Computed values

r²SCAN+rVV10 run on Cu2Pt4IrRh2 [C2/m] finished: net magnetic moment μ = 0.00 Bohr magnetons per atom
r²SCAN+rVV10 run on Mg2Zn2Ta2O9 [P-3], no spin finished: formation energy from the elements = -2.75 eV per atom
r2SCAN run on Ga2Li [Immm] finished: formation energy from the elements = -0.26 eV per atom
r2SCAN run on Li6GeSi [Imma] finished: min. plasma freq. over all directions = 1.69 eV, maximum plasma frequency over all directions = 4.28 eV, √⟨v_F²⟩ = 5.68 10⁵ m/s, ρ_0λ = 27.0 10⁻¹⁶ Ω m², best-axis resistivity scaling figure of merit ρ_0 × λ = 17.4 10⁻¹⁶ Ω m², (ρλ)_max (worst axis) = 83.1 10⁻¹⁶ Ω m²